First-principles data

| Compound | Space group | Case | Theory | Remark | Result |
|---|---|---|---|---|---|
| electron-attachment-induced fragmentation of gaseous Ga(SiH3) into SiH3⁻ and a neutral gallium atom | - | - | ωB97M-V//ωB97X-D3(BJ) | not checked against measurements | thermochemical reaction threshold ΔE(0 K) 0.82 eV |
| gaseous [GaH3]2 | - | name: gallium trihydride dimer | r²SCAN-D4//ωB97X-D3(BJ) | not checked against measurements | adiabatic ionisation energy (cation relaxes to weakly associated fragments) 8.95 eV; electron affinity (adiabatic, anion rearranged) 0.78 eV; vertical detachment energy of the rearranged anion 3.11 eV |
| C at 3.5 atoms per nm² sandwiched by MnP-type NiSi(010) on either side | - | bottom-up layer sequence, 0° between close-packed rows | RPBE | the same calculation in r2SCAN missed its lab check; an idealized interface; the parted faces rebuild | lowest work of separation over all cuts 2.75 J/m² |
| SnF3(AsH3) + F⁻ channel of DEA to gaseous SnF4(AsH3) | - | - | B2GP-PLYP-D3(BJ)//ωB97X-D3(BJ) | not checked against measurements | thermochemical reaction threshold ΔE(0 K) 1.27 eV |
| gas-phase dissociation 4-ClC6H4NH2⁺ → C6H5ClN⁺ (SMILES [NH]c1ccc(Cl)cc1) + H | - | parent molecule: 4-chloroaniline | ωB97M-V//ωB97X-D3(BJ) | not checked against measurements | D(0 K) 4.15 eV |
| gas-phase dissociative ionization e⁻ + RuCpMe(CO) → RuMe(CO) + Cp⁺ + 2 e⁻ | - | - | r²SCAN-D4//ωB97X-D3(BJ) | not checked against measurements | thermochemical reaction threshold ΔE(0 K) 11.82 eV |
| amorphous In-Ga-O with In:Ga = 2:1 | - | O atom (bonded to 5 In; 2.99 Å from the defect) at interstitial H (charge +1; as a hydroxyl; nearest metals In at 2.4 Å, In at 2.6 Å, In at 2.7 Å, In at 2.7 Å and Ga at 2.9 Å) | r2SCAN | such values missed their lab check; a learned potential made the glass | nuclear quadrupole coupling constant C_Q of ¹⁷O -2.15 MHz; electric-field-gradient (EFG) asymmetry η 0.45 |
| HfF4(100) | - | reaction Hf* + F* + SiCl4(g) → HfCl* + SiFCl3(g) at a top Hf atom (originally bonded to 6 F), 1.52 nm² cell | rev-vdW-DF2//r²SCAN+rVV10 | not checked against measurements | ligand uptake energy (negative = exothermic) -0.23 eV |
| pristine NiAl(110) | - | C atom (bonded to H, 2 C and Hf; one of 5 alike) of intact adsorbed HfCp(NMe2)3, adsorbed at a surface density of 1.08 × 10¹⁴ per cm² | r²SCAN ΔSCF on r²SCAN+rVV10 geometries | not checked against measurements | initial-state part of the C 1s shift (relative to C bonded to H, 2 C and Hf in gaseous HfCp(NMe2)3, after adding the adsorbate-free surface's work function) 1.64 eV |
| monoclinic ZrHfO4 | Pc, monoclinic | substitutional gallium impurity at the hafnium site (GaHf), μ_tot(q = -2) = 1 μB, μ_tot(q = -3) = 0 μB | DD-r²SCAN | one charge is never the lowest (negative U); the same atoms are lower as another defect; a lower electronic state was found; such barriers missed their lab check, and real ones can be far lower | classical electron-capture energy barrier from the crossing of the configuration-coordinate curves, initial charge -2 0.08 eV; Marcus barrier for electron capture in charge state -2 0.10 eV |
| aqueous [LaF(OH)(H2O)6]⁺ | - | distorted dodecahedral, singlet | B3LYP-D4/C-PCM with no outer waters | - | interatomic distance between bonded lanthanum and fluorine atoms 2.355 angstrom; bond distance between lanthanum and the hydroxyl oxygen 2.426 angstrom; shortest La–O(water) distance 2.654 angstrom; maximum La–O(water) bond length 2.820 angstrom |
| [WO(O2)3]2- in aqueous media | - | roughly pentagonal bipyramidal, singlet, ligand bound by 6 O; ligand, in any protonation state: peroxide | ωB97M-V/SMD//B3LYP-D4 with no outer waters | - | IAO partial charge of W 2.05 e; mean intrinsic atomic orbital (IAO) charge per O2 ligand -1.09 e; IAO charge on the oxo ligand -0.78 e |